[HSE06] polar orthorhombic (Pca21) Hf0.5Zr0.5O2 with Y on 6.25% of the cation sites, compensating vacancies on 1.56% of the O sites and uncompensated vacancies on 1.56% of the O sites, stress-free, one quasi-random Hf15Zr15Y2O62 cell, single domain, axis 1 the long one and 3 along the polarization as counted from fluorite (remark: not checked against measurements): piezoelectric constant d33 = -1.9 pm/V, piezoelectric constant d31 = -3.2 pm/V, piezoelectric constant d32 = -2.0 pm/V, piezoelectric constant d15 = -3.8 pm/V, piezoelectric constant d24 = 5.9 pm/V, piezoelectric constant d33,f of a clamped film (along c) = -3.39 pm/V
[HSE06] diamond-cubic Ge (space group Fd-3m), vacancy of Ge next to interstitial F, at the measured lattice, charge -2, spin 1/2, about C1 symmetry (remark: probably depends on the cell's size; sensitive to the k-mesh): net spin on all the F atoms = 0.02 electrons, net spin on all the Ge atoms = 0.97 electrons
[rev-vdW-DF2] N/Ti-terminated TiN(100) with adsorbed HI (remark: this method missed its lab check): adsorption energy (negative if bound) = -0.37 eV
[harmonic transition-state theory on rev-vdW-DF2] reaction CH₂CHCCH₂* + O* → CH₂CCHCH* + OH* on the Rh(111) surface (remark: this method missed its lab check on barriers): log10 of the forward rate constant in s⁻¹ (200 °C, per site at unit coverages) = -0.6, log10 of the forward rate constant in s⁻¹ (300 °C, per site at unit coverages) = 1.9, log10 of the forward rate constant in s⁻¹ (400 °C, per site at unit coverages) = 3.6, log10 of the backward rate constant in s⁻¹ (300 °C, per site at unit coverages) = 2.9
[ωB97M-V//ωB97X-D3(BJ)] gas-phase ion-pair formation e⁻ + MoMeF3 → MoMeF2⁺ + F⁻ + e⁻ (remark: not checked against measurements): thermochemical threshold energy at 0 K = 10.21 eV
[LDA] P42/nmc tetragonal Hf₀.₅Zr₀.₅O₂, Gd on 12.5% of cation sites, compensating O vacancies on 3.12% of O sites, fully relaxed, single Hf₁₄Zr₁₄Gd₄O₆₂ SQS (remark: the same calculation in r2SCAN+rVV10 missed its lab check; the tetragonal cell is distorted, and is tetragonal only on average; nearer to cubic than to tetragonal): mean static permittivity (at fixed strain) = 28.4, lowest principal static permittivity (at fixed strain) = 25.4, middle principal static permittivity (at fixed strain) = 29.2, highest principal static permittivity (at fixed strain) = 30.5
[PBEsol] wurtzite GaN alloyed with Ca and Hf at 8.33% and 8.33% of the cation sites, respectively, no applied stress, one SQS realization with cell contents Ga₄₀Ca₄Hf₄N₄₈, uniformly poled (one domain) (remark: not checked against measurements): piezoelectric constant e33 = 1.10 C/m², piezoelectric constant e31 = -0.46 C/m², piezoelectric constant e15 = -0.31 C/m², piezoelectric constant e31,f of a clamped film = -0.86 C/m²
[HSE06] alpha-aluminum(III) oxide (space group R3̄c, no. 167), Si replacing Al (SiAl), charge 0, spin 1/2, about C3 symmetry, nucleus: O with 4 Al at 1.86 to 1.98 Å, 4.15 Å from the atom with the most spin, mean of 3 alike (remark: this charge is never the stable one): principal ¹⁷O hyperfine value (smallest in size) = -6.26 MHz, principal ¹⁷O hyperfine value (middle in size) = -6.28 MHz, principal ¹⁷O hyperfine value (largest in size) = -7.70 MHz, core-polarization part of the isotropic ¹⁷O hyperfine coupling = 0.19 MHz
[r²SCAN] amorphous In-Ga-Zn-O (In:Ga:Zn = 1:3:6), O atom (bonded to 1 Ga and 2 Zn; 3.85 Å from the defect) at an O vacancy (charge +2; the missing O was bonded to 1 In and 3 Zn; nearest metals Zn at 2.2 Å, In at 2.4 Å, Zn at 2.8 Å, Ga at 3.0 Å and Zn at 3.0 Å) (remark: such values missed their lab check; a learned potential made the glass): quadrupole coupling C_Q of ¹⁷O = 5.29 MHz, field-gradient asymmetry η = 0.29
[binary-encounter-Bethe (BEB) theory on Hartree-Fock orbitals with an ωB97M-V threshold] gaseous BF2(NH3), name: amminedifluoroboron (remark: not checked against measurements): total electron-impact ionization cross section at 8 eV = 0.157 Å², total electron-impact ionization cross section at 10 eV = 0.440 Å², total electron-impact ionization cross section at 12 eV = 0.678 Å², total electron-impact ionization cross section at 15 eV = 0.949 Å², total electron-impact ionization cross section at 20 eV = 1.65 Å², total electron-impact ionization cross section at 30 eV = 3.59 Å²
[ωB97M-V/C-PCM//B3LYP-D4] the aqueous cleavage of the Ge-O bond of GeCl(OH)2-OGeH3 (a cluster model of GeO2) by HF, 3 further explicit waters, etchant at 1 mol/L, associative path (remark: this method missed its lab check): Gibbs energy barrier at 25 °C (largest rise from the reactants or any minimum reached first) = 35.0 kJ/mol, log10 of the Eyring rate per bond in s⁻¹ (25 °C, 1 mol/L of etchant) = 6.7
[LAK on r2SCAN geometries] amorphous Ga₂O₃ (a-Ga₂O₃), Ga atom (neighbours O at 1.85, 1.85 and 1.92 Å; H at 1.54 Å; nearest metal Ga at 2.97 Å; 1.54 Å from the defect) at interstitial H (charge -1; as H on metal; nearest metals Ga at 1.5 Å, Ga at 2.7 Å, Ga at 2.9 Å, Ga at 3.1 Å and Ga at 3.4 Å) (remark: such values missed their lab check; a learned potential made the glass; usually not the lowest form at this charge): quadrupole coupling C_Q of ⁷¹Ga = -29.7 MHz, field-gradient asymmetry η = 0.66